{"compound": "Bi2RhY", "space_group": "P4/nmm, tetragonal", "method": "r2SCAN+rVV10", "reflectivity for light of wavelength 450 nm [%]": 49, "reflectivity for light of wavelength 550 nm [%]": 52, "reflectivity for light of wavelength 633 nm [%]": 58, "reflectivity for light of wavelength 650 nm [%]": 59}
{"compound": "Nb5AlP2", "space_group": "I4/mcm", "method": "r2SCAN", "ε″ (interband, 0.5 eV)": 75, "ε″ (interband, 0.75 eV)": 47, "ε″ (interband, 1 eV)": 31, "ε″ (interband, 1.25 eV)": 28, "ε″ (interband, 1.5 eV)": 26, "ε″ (interband, 2 eV)": 24}